Task: estimate the r2SCAN result for AgGaSe2 (Pna21).
Answer: formation energy per atom -0.54 eV per atom
Measurements on AgGaSe2 (I-42d) find a formation enthalpy of -239.4 kJ/mol, or -0.6203 eV/atom (298 K, EMF).

Q: What does r²SCAN+rVV10 give for Ta4ZnC2P (P-6m2)?
A: The density of states N(E) averaged over approximately E_F ± 0.4 eV is 0.297 states/eV per atom.